At the SCAN level, K2BeF4 in I-42m shows a harmonic mean of the directional hole effective masses of 7.088 m_0.

According to LDA, rocksaline WMgN2 ((0001) biaxial strain, ε∥ = +2%, ε⊥ = 0) has a harmonic mean of the directional hole effective masses of 0.356 m_0.